First-principles data

1. amorphous SiO₂ surface bearing 4.1 OH groups per nm², bis(acetylacetonato)dicarbonylruthenium adsorbed on a full inhibitor layer of (dimethylamino)trimethylsilane (bound by SiMe3(NMe2) + H* → SiC3H9* + C2H7N; 2.8 per nm²), less one molecule per cell,, 1.45 nm² supercell: r2SCAN+rVV10 (remark: not checked against measurements; crowded by its periodic images; one patch of a glass that a learned potential made; the slab has a lower form) molecular ΔE_ads (negative for binding) -0.73 eV